| Crystal | Method | Remark | Result |
|---|---|---|---|
| film of CoAl(110) [Pm-3m] on CaS(100) [Fm-3m], lattice match 2 | r2SCAN+rVV10 | this method failed a lab check: work of separation | work per unit area to separate the interface into two free surfaces 0.722 J/m^2 |
| film of AlNbO4(001) [C2/m] on OsAs2(010) [Pnnm] | r2SCAN+rVV10 | - | work per unit area to separate the interface into two free surfaces 0.367 J/m^2; shortest interatomic distance across the interface 3.05 angstrom; dipole-induced potential shift at the interface 0.0464 eV |
| film of SrO(100) [Fm-3m] on AlInN2(010) [Pmc21] [wurtzite (10-10)] | r2SCAN+rVV10 | - | work per unit area to separate the interface into two free surfaces 1.07 J/m^2; shortest interatomic distance across the interface 2.24 angstrom; dipole-induced potential shift at the interface -2.40 eV |
| P63/mmc Co(0001) on P-6m2 WC(11-20) | r2SCAN+rVV10 | - | work per unit area to separate the interface into two free surfaces 4.51 J/m^2; shortest interatomic distance across the interface 1.90 angstrom; contact potential difference Φ(Co) − Φ(WC) 0.242 eV |
| film of BaF2(110) [Fm-3m] on Sr3P2O8(01-12) [R-3m] | r2SCAN+rVV10 | - | work per unit area to separate the interface into two free surfaces 0.736 J/m^2; shortest interatomic distance across the interface 2.40 angstrom; dipole-induced potential shift at the interface -1.00 eV |
| film of BiOBr(001) [P4/nmm] on HgI2(001) [P42/nmc] | r2SCAN+rVV10 | - | work per unit area to separate the interface into two free surfaces 0.166 J/m^2; shortest interatomic distance across the interface 3.71 angstrom; dipole-induced potential shift at the interface 0.153 eV |
| film of Si2CN4(100) [Aea2] on ZnAl2S4(100) [Fd-3m] | r2SCAN+rVV10 | - | work per unit area to separate the interface into two free surfaces 1.22 J/m^2; shortest interatomic distance across the interface 1.84 angstrom; dipole-induced potential shift at the interface -0.619 eV |
| film of Pt(111) [Fm-3m] on B6O(0001) [R-3m] | r2SCAN+rVV10 | this method failed a lab check: work of separation | work per unit area to separate the interface into two free surfaces 4.71 J/m^2 |
| film of ScS(100) [Fm-3m] on Cu(111) [Fm-3m], lattice match 4 | r2SCAN+rVV10 | - | work per unit area to separate the interface into two free surfaces 1.60 J/m^2; shortest interatomic distance across the interface 2.56 angstrom; contact potential difference Φ(ScS) − Φ(Cu) -2.16 eV |
| Pm-3m MgAu(111) on P63/mmc BN(0001) | r2SCAN+rVV10 | this method failed a lab check: work of separation | work per unit area to separate the interface into two free surfaces 0.420 J/m^2 |
| Fm-3m Xe(100) on Pa-3 RuSe2(100) | r2SCAN+rVV10 | - | work per unit area to separate the interface into two free surfaces 0.295 J/m^2; shortest interatomic distance across the interface 3.26 angstrom; dipole-induced potential shift at the interface -1.03 eV |
| film of YH2(110) [Fm-3m] on ZnS(110) [F-43m] | r2SCAN+rVV10 | this method failed a lab check: work of separation | work per unit area to separate the interface into two free surfaces 1.47 J/m^2 |
| film of Ba2ZrS4(101) [I4/mmm] on GeSb2Te4(0001) [R-3m] | r2SCAN+rVV10 | - | work per unit area to separate the interface into two free surfaces 0.299 J/m^2; shortest interatomic distance across the interface 3.32 angstrom; dipole-induced potential shift at the interface -0.611 eV |
| C2/m Ga2O3(100) on R-3m CuCrO2(1-102) | r2SCAN+rVV10 | - | work per unit area to separate the interface into two free surfaces 1.96 J/m^2; shortest interatomic distance across the interface 1.95 angstrom; dipole-induced potential shift at the interface 0.139 eV |
| film of BaTe(100) [Fm-3m] on Rb2Te(110) [Fm-3m], lattice match 2 | r2SCAN+rVV10 | - | work per unit area to separate the interface into two free surfaces 0.322 J/m^2; shortest interatomic distance across the interface 3.51 angstrom; dipole-induced potential shift at the interface 0.422 eV |
| C2/m Ni3Sn4(100) on I4/mmm Mn2Au(103) | r2SCAN+rVV10 | - | work per unit area to separate the interface into two free surfaces 2.68 J/m^2; shortest interatomic distance across the interface 2.35 angstrom; contact potential difference Φ(Ni3Sn4) − Φ(Mn2Au) -0.0685 eV |